DFT results

At the detailed balance with unit sticking on RPBE//rev-vdW-DF2 level, CO2 adsorbed on Al/Cu-terminated η2-CuAl(001) (axes b < c < a) (remark: the same calculation in rev-vdW-DF2 missed its lab check on binding energies) shows a log10 of the desorption rate constant in s⁻¹ (200 °C) of 8.7, a log10 of the desorption rate constant in s⁻¹ (300 °C) of 10.1 and a log10 of the desorption rate constant in s⁻¹ (400 °C) of 11.0.
According to PBEsol, Ir/Ag(111) (single adatom, 3% biaxial compression) (remark: the same calculation in r2SCAN+rVV10 missed its lab check on metal adatoms; functionals disagree on its spin) has an adsorption energy from the free atom (negative if bound) of -3.857 eV.
At the r2SCAN molecular dynamics level, one impact of a neutral 25 eV He atom on NH2/NH-terminated amorphous Si3N4 after structural rearrangement (incident along the normal, aimed at a point 0.1 Å from the highest Si atom, on a line that passes 0.60 Å from H 0.7 Å above the top and 0.66 Å from N at the top, slab at 0 K) (remark: one trajectory, not a mean; a learned potential made the glass) shows a kinetic energy of the atoms that stay (at the run's end, after 257 fs) of 3.84 eV, a gain in potential energy (at the run's end, after 257 fs) of 4.39 eV and an energy carried off by the damping that stands for the surrounding solid (at the run's end, after 257 fs) of 1.97 eV.
According to r2SCAN+rVV10, the band of the symmetric C-H stretch of CH2 bonded to C and O (the higher in wavenumber of 2 such; one mode per cell) at the reacting site after the step O-HfCl3* + glycol → O-HfCl2(OCH2CH2OH)* + HCl (earlier: HfCl4 binds at O-H and loses Cl as HCl) on SiO2(101) (α-cristobalite, 4.9 single silanols/nm²) (A_cell = 1.6 nm²) (remark: the product may have lower forms) has a mean length of the stretching bonds of 1.094 Å and a Cartesian force constant between the bond's two atoms (along the bond) of 29.9 eV/Å².
At the DD-r2SCAN level, Pt_C in diamond (C) (total spin moment of 2 μB in the 0 charge state and 3 μB in the -1 charge state, with a metastable structure in the 0 charge state) (remark: such values missed their lab check) shows an emission width at 0 K (electron capture at charge 0) of 0.19 eV and an emission width at 0 K (hole capture at charge -1) of 0.21 eV.
According to PBE0-D3(BJ)//ωB97X-D3(BJ), the gas-phase dissociation Co(CO)(NO)(NMe3) → Co(CO)(NMe3) + NO (remark: not checked against measurements) has a bond dissociation energy at 0 K of 1.87 eV.
At the HSE06 ΔSCF on r2SCAN+rVV10 geometries level, a Cl atom (bonded to 2 In of the surface) of reacted SiH2Cl2 (split into ClH2Si (on O) and Cl (on In)) on pristine bixbyite-type In2O3(111) (adsorbed at an areal density of 0.56/nm²) (remark: its lab check passed, but had no case like this; other products may be lower) shows a core-level Cl 2p3/2 binding energy (from the vacuum level of the adsorbate-free surface, calibrated to one measured line) of 203.34 eV.
At the HSE06 level, near-interface O vacancy in GeO2/Ge(001) (d = 4.8 Å from interface 1 into a-GeO2, local coordination 2 × Ge) (remark: one site in one model; shallow levels aren't counted) shows a stable charge across the gap of Ge of 0.00 e.